Calculated properties

The band of the Ga-O stretch of O bonded to Ga and Hf (mixed with the bend of OH bonded to Hf; the lower in wavenumber of 2 such; 2 modes per cell) at the reacting site after the step Hf-O-H* + GaMe3 → Hf-O-GaMe2* + CH4 (earlier: HfCl4 binds at O-H and loses Cl as HCl, then H2O replaces the grafted group's Cl with OH, releasing HCl (three times)) on (101) surface of α-cristobalite SiO2 with 4.9 Q³ silanols/nm² (1.6 nm² cell) was studied in DFT (PBEsol) (remark: such values missed their lab check in r2SCAN+rVV10; the product may have lower forms; less sure, as it couples to atoms that were held), where its harmonic vibrational frequency (intensity-weighted average) equals 502 1/cm.